formula, symmetry, system, functional, remark, result
amorphous Ta2O5 bearing 4.7 OH groups per square nanometer, -, "Ta atom (in Cl4Ta; bonded to 4 Cl, and to O of the surface) of the adsorbed product of the step O-H* + TaCl5 → O-TaCl4* + HCl, adsorbed at a surface density of 0.79 × 10¹⁴ per cm²", r2SCAN on r2SCAN+rVV10 geometries, "one small patch, and a learned potential made the glass; the surface is metastable, as it has a lower form; the product may have lower forms", "Bader charge of Ta (ground state) 2.58 e; Bader charge of Ta (with the core hole, counting its charge) 2.34 e; adsorbate's gain of Bader electrons with the core hole (which overstates the charge transfer) 0.36"
a-In–Ga–Zn–O with cation ratio In:Ga:Zn = 2:3:1, -, "Ga atom (with a share of the trapped electrons; neighbours O at 1.87, 1.89 and 1.90 Å; nearest metal Ga at 2.60 Å; 1.55 Å from the defect) at an O vacancy with one H 2.1 Å away (charge -1; as H on metal; the missing O was bonded to 1 In and 2 Ga; the metals nearest to the vacant site are Ga at 1.6 Å, Ga at 1.6 Å, In at 2.3 Å, Ga at 3.5 Å and Ga at 3.8 Å)", DFT-r2SCAN, "such values missed their lab check; a learned potential made the glass; metals trap two of the electrons, and in HSE06 such forms are almost never as stable as charge +1", quadrupole coupling C_Q of ⁷¹Ga -7.3 MHz; field-gradient asymmetry η 0.63
amorphous Al2O3 on amorphous InGaZnO4, -, "C on O's site with added H (charge +5; 2.7 Å into the amorphous InGaZnO4 from the interface; nearest its centre are C at 1.9 Å, H at 1.9 Å and O at 2.0 Å) in a stack", PBEsol on HSE06 geometries, atoms' shifts narrowly missed their lab check; one small model of the interface; includes a wider rearrangement of the stack; atoms move off their sites, "initial-state O 1s binding-energy shift caused by the defect (one atom 2.0 Å from the defect's centre) 2.20 eV; initial-state O 1s binding-energy shift caused by the defect (one atom 2.3 Å from the defect's centre, the lower in value of 2 sorts there) 0.82 eV; initial-state O 1s binding-energy shift caused by the defect (one atom 2.3 Å from the defect's centre, the higher in value of 2 sorts there) 3.30 eV; initial-state O 1s binding-energy shift caused by the defect (one atom 2.5 Å from the defect's centre) 1.41 eV; initial-state Ga 2p binding-energy shift caused by the defect (one atom 3.0 Å from the defect's centre) 0.70 eV; initial-state Zn 2p binding-energy shift caused by the defect (one atom 3.0 Å from the defect's centre) 1.14 eV"
substitutional lanthanum on the silicon site in the vicinity of the polar-face 4H-SiC/SiO2 interface, -, "within the 4H-SiC layer, 0.9 Å from its C-polar (000-1) face adjoining SiO2 at interface 2, site bonded to 4 C", DFT-HSE06, one site in one model; a metastable level; includes a wider rearrangement of the stack; not converged with the cell's size; its depth differs with its charge, transition level above valence band of 4H-SiC (-2/-3) 1.20 eV; transition level below conduction band of 4H-SiC (-2/-3) 1.94 eV; transition level above valence band of amorphous SiO2 (-2/-3) 3.56 eV; transition level below conduction band of amorphous SiO2 (-2/-3) 3.92 eV
(101) face of alpha-cristobalite SiO2 carrying 4.9 hydroxyls per square nanometre as single silanols, -, "C atom (in a molecule with no bond to the surface; bonded to H, 2 C and Ru; one of 5 alike) of intact adsorbed RuCpEt(CO)2, adsorbed at a surface density of 0.61 × 10¹⁴ per cm²", r2SCAN ΔSCF on r2SCAN+rVV10 geometries, "its lab check passed, but had no case like this", "core-level C 1s binding energy (from the vacuum level of the adsorbate-free surface, calibrated to one measured line) 290.73 eV"
Ba4Ti3O10 (Ruddlesden-Popper), -, "(001) growth plane, +2% equibiaxial strain, Fmm2, ideal Ruddlesden–Popper axes a ≤ b", DFT (LDA), the same calculation in PBEsol on the r2SCAN+rVV10 structure missed its lab check, optical permittivity along a 5.44; optical permittivity along b 5.44; optical permittivity along c 5.64
sapphire (alumina), -, "point defect Ru_i, charge +3, spin 1/2, about C1 symmetry, nucleus: Al with 6 O at 1.85 to 1.92 Å and 1 Ru at 2.26 Å, part of the defect, 2.26 Å from the atom with the most spin", PBEsol on HSE06 geometries, -, quadrupole coupling eQVzz/h of ²⁷Al -5.36 MHz; net spin on the atom (in its Voronoi cell) -0.001 electrons
regular Si-O bond near the interface of the (100) face of orthorhombic Hf0.5Zr0.5O2 on amorphous SiO2, -, "0.1 Å into the amorphous SiO2 from interface 2, total charge 0, reaction: among the atoms of Si-O + H2, a step that breaks Si-O and H-H and forms Zr-O, Si-H and O-H", DFT-r2SCAN, "one path at one site in one model; a more direct path may be much lower; only H's modes are counted, with one too many at the saddle; not checked against measurements", zero-point correction to the forward barrier (with hydrogen) 0.162 eV; zero-point correction to the forward barrier (with deuterium) 0.115 eV; zero-point correction to the reverse barrier (with hydrogen) -0.054 eV; zero-point correction to the reverse barrier (with deuterium) -0.038 eV; zero-point correction to the reaction energy (with hydrogen) 0.217 eV; zero-point correction to the reaction energy (with deuterium) 0.153 eV
the aqueous oxidation of the Si-Si bond of Si(OH)3-Si(SiH3)3 (a cluster model of silicon) by H2O2, -, "3 further explicit waters, etchant at 1 mol/L, an alternative to the lowest path found, multistep oxidation", LC-ωPBE-D3(BJ)/SMD//B3LYP-D4, this method missed its lab check, Gibbs energy barrier at 25 °C (largest rise from the reactants or any minimum reached first) 117.7 kJ/mol
a-In–Ga–Zn–O with cation ratio In:Ga:Zn = 3:2:1, -, "O atom (bonded to 2 In and 1 Ga at 1.83 to 2.14 Å), pristine structure from quench run 6", LAK on r2SCAN geometries, such values missed their lab check; a learned potential made the glass, quadrupole coupling C_Q of ¹⁷O 4.47 MHz
orthorhombic Hf0.5Zr0.5O2 between TiN(111) electrodes with 5.6 more O per nm², -, Ti atom (bonded to 4 N at 2.05 to 2.13 Å and 2 O at 2.14 to 2.21 Å; bonded to the added N; in the electrode's outer plane that the polarization points towards) at N on O's site (1.5 Å outside the electrode's outer plane that the polarization points towards) in a stack, DFT-r2SCAN, one small model of the interface; the oxide has a head-to-head domain wall, Bader charge of Ti (ground state) 1.78 e
amorphous phase of Hf2Si2O5N2, -, "reaction Si-O + NH3 → Si-NH2 + H-O of one molecule with one Si-O bond, one typical bond, r = 1.65 Å, attacked Si with CN_O = 2 and CN_N = 2, leaving O with CN_Si = 1 and CN_Hf = 2, leaving-atom angles to the bond 85°/133°", r2SCAN+rVV10, this method missed its lab check on reaction energies; a learned potential made the glass; other bonds change too; the search is unsure in glasses with a metal; includes a lasting rearrangement of the glass, "reaction energy (from the free gas and the empty glass, negative if favourable) 1.29 eV"
TaAs (tantalum arsenide), I41md, "freestanding 0.59 nm (001) film, 4-atomic-layer slab, asymmetric termination, ordered O adsorption on the Ta-terminated top side at a coverage of 8.4 × 10¹⁴ atoms/cm²", RPBE on rescaled r2SCAN geometries, -, density of states at the Fermi level (per atom of the conductor) 0.355 states/(eV atom)
Co(iPr-amd)2 adsorbed on Co/Si-terminated CoSi(100) precovered with 2.6 CH3 per nm², -, "1.56 nm² cell, iPr-amd: N,N'-diisopropylacetamidinate", RPBE//rev-vdW-DF2, "the same calculation in rev-vdW-DF2 missed its lab check on clean surfaces; a bond is so stretched that an adsorbate may be little more than its pieces; close to its periodic image, so may depend on the cell's size; may be bound too weakly, as this method favours another spin", change in adsorption energy from the clean surface (positive if weaker) 1.54 eV
HfSiO4, I41/amd, "Al on Si's site next to La on Hf's site, charge -1, spin 1/2, about C1 symmetry, nucleus: Hf with 8 O at 2.05 to 2.30 Å, 2.05 Å from the atom with the most spin", r2SCAN on HSE06 geometries, -, net spin on the atom (in its Voronoi cell) -0.012 electrons
rutile germanium dioxide, P42/mnm, "point defect Zn_Ge, charge -1, spin 1/2, about D2h symmetry, nucleus: Zn with 6 O at 1.95 to 2.02 Å, part of the defect and with the most spin", DFT-HSE06, the isotropic part lacks core polarization, principal ⁶⁷Zn hyperfine value (smallest in size) -44.9 MHz; principal ⁶⁷Zn hyperfine value (middle in size) -45.1 MHz; principal ⁶⁷Zn hyperfine value (largest in size) -121 MHz